Simulation summary

At the PBEsol on HSE06 geometries level, the Va_Al–Sc_Al complex in aluminum nitride (AlN) (charge -2, spin 1/2, about C1 symmetry, nucleus: N with 3 Al at 1.87 to 1.89 Å, with the most spin) shows a ¹⁴N isotropic hyperfine coupling constant of 19.0 MHz, a ¹⁴N anisotropic hyperfine constant b (A∥ = a + 2b) of 28.0 MHz, a C_Q(¹⁴N) of 3.88 MHz and a ∫(ρ↑ − ρ↓) dV over the atom's Voronoi cell of 0.624 electrons.